First-principles data

Task: estimate the PBEsol+D3(BJ) result for Al2Ga4SbPAs4 (Cm, monoclinic).
Answer: computed energy band gap 0.59 eV

Task: estimate the PBE0 result for Al3GaN3P (Pm, monoclinic).
Answer: computed energy band gap 2.01 eV

Q: What does mBEEF give for InAlPSb (P2_1/m, monoclinic) (remark: doubtful: it includes the strain energy of another functional's geometry)?
A: The ΔE_f is -0.12 eV atom⁻¹.

Q: What does DFT-HSE06 give for B8P6SbAs (Amm2) (-3.6% uniaxial strain along [001], other dimensions held)?
A: The effective mass of electrons is 0.29 m0.

Task: estimate the DFT-r2SCAN result for K2ZrI4Br2 (I4/m, tetragonal).
Answer: ΔE_f -1.67 eV atom⁻¹

Q: What does PBEsol+DMFT give for Zr2MoSb (P4/mmm)?
A: The maximum long-time d-shell magnetic moment in the paramagnetic phase is 0.101 μ_B, the maximum instantaneous local moment of a d shell is 1.664 μ_B and the quasiparticle mass renormalisation is 1.046.

Task: estimate the DFT (LDA) result for CuTi (Pm-3m) (on the lattice of CuZr) (remark: doubtful).
Answer: net magnetic moment μ 0.43 Bohr magnetons per atom

Task: estimate the PET-OMat-S (machine-learned potential) result for Hf3Co4Ge4 (Immm).
Answer: bulk modulus 168 GPa

Task: estimate the PBEsol+DMFT result for Hf2Zr2TiS10 (R3m, rhombohedral).
Answer: maximum long-time d-shell magnetic moment in the paramagnetic phase 0.148 μ_B, maximum instantaneous local moment of a d shell 1.421 μ_B and quasiparticle mass renormalisation 1.090

Q: What does DFT-PBEsol give for Au2Sn3Pb (P-4m2, tetragonal)?
A: The cell volume per atom is 25.5 Å³ per atom.

Task: estimate the HSE06+D3 result for HfZrTiSe6 (P312) (+0.5% biaxial strain in the (0001) plane).
Answer: computed smallest valence-to-conduction band gap at the same k-point 1.410 eV, E_strained − E_unstrained 0.440 meV atom⁻¹ and average in-plane stress (tensile positive) 0.692 GPa

Q: What does PET-OMat-S (machine-learned potential) give for ZrTi6C2N5 (Cm) (remark: without LO-TO splitting)?
A: The highest-frequency Γ mode without LO–TO splitting is 669 cm^-1.